First-principles data

crystal, symmetry, case, method, remark, specific surface energy [J m⁻²]
tetragonal Ni₄Cu₃Zn (100) surface, I4/mmm, 9.9 Å slab, SOGGA, doubtful: it includes the strain energy of another functional's geometry, 2.2
MgCd4S3Se2, R3m, "(11-20) surface, 8.3 Å film", GGA-PBEsol, -, 0.4
tetragonal NbRh₅In₄ (101) surface, P4/mmm, 11.9 Å slab, WC, doubtful: it includes the strain energy of another functional's geometry, 2.0
trigonal CsYCdBr₆ (11-20) surface, P312, 14.3 Å slab, optB88-vdW, doubtful: it includes the strain energy of another functional's geometry, 0.2